First-principles data

1. CsLi2RhCl6 [R-3]: MACE-MPA-0 (machine-learned potential) (remark: without LO-TO splitting) ω_max(Γ) 309 cm⁻¹
2. Si2CN4 [Aea2, No. 41], -0.5% biaxial strain in the (001) plane: PBEsol (remark: without LO-TO splitting) ω_max(Γ) 2323 cm⁻¹
3. Nb-Mo compound Nb5Mo3 [P4/mmm, No. 123]: HSE06 (remark: without LO-TO splitting) ω_max(Γ) 256 cm⁻¹
4. GaAl2N2Sb [P2_1, No. 4]: PET-OMAD-S (machine-learned potential) (remark: without LO-TO splitting) ω_max(Γ) 641 cm⁻¹
5. Tl2PdHgBr6 [C2/m], on the lattice of Tl2PdHgCl6: r2SCAN (remark: without LO-TO splitting) ω_max(Γ) 262 cm⁻¹
6. Cu2MnTiS2Se2 [Fmm2]: r2SCAN (remark: not the ground state; without LO-TO splitting) ω_max(Γ) 397 cm⁻¹
7. cesium hafnium fluoride Cs2HfF6 [P-3m1, No. 164]: PBEsol (remark: without LO-TO splitting) ω_max(Γ) 571 cm⁻¹
8. C3S2 [Cmce, No. 64], at 0.5 GPa: rVV10 (remark: without LO-TO splitting) ω_max(Γ) 2124 cm⁻¹
9. NbSi3C4 [P3m1]: PBEsol (remark: without LO-TO splitting) ω_max(Γ) 835 cm⁻¹
10. ZnBe4Se2Te3 [I-4m2]: MACE-MPA-0 (machine-learned potential) (remark: without LO-TO splitting) ω_max(Γ) 524 cm⁻¹
11. Y-Cd-Ga compound YCdGa [P6_3mc, No. 186], at 4 GPa: HSE06 (remark: without LO-TO splitting) ω_max(Γ) 207 cm⁻¹
12. Sn3ZnSe4 [Amm2]: r2SCAN (remark: without LO-TO splitting) ω_max(Γ) 189 cm⁻¹